First-principles data

Cd4Mn2S3Se3 in P3m1, #156 | DFT (PBE) | magnetization M 0.83 Bohr magnetons per atom
KMnP in P4/nmm, +3% biaxial strain in the (001) plane | DFT-LDA (remark: not the ground state) | magnetization M 0.52 Bohr magnetons per atom
SrCuNiF6 (strontium copper nickel fluoride) in P-31c, #163 | r2SCAN meta-GGA | magnetization M 0.11 Bohr magnetons per atom
Cr2OSI2 in Pmm2, #25 | DFT (PBEsol) | magnetization M 1.00 Bohr magnetons per atom
ThMn12-type GdTiFe11 in Imm2, #44 | PBE+U | magnetization M 1.10 Bohr magnetons per atom [experiment: GdTiFe11 (ThMn12 type, I4/mmm): saturation moment per atom 0.9585 μB (4.2 K)]
MgCoTi2O6 (magnesium cobalt titanium oxide) in R3, #146 | PBE+U (remark: doubtful: the run may have ended in a false, metastable or unconverged electronic or spin state) | magnetization M 0.30 Bohr magnetons per atom
Ba3NiTa2O9 in P-3m1 | r2SCAN meta-GGA | magnetization M 0.13 Bohr magnetons per atom
Ca5Ni2VO10 (calcium nickel vanadium oxide) in I4/mmm, #139 | PBE+U | magnetization M 0.17 Bohr magnetons per atom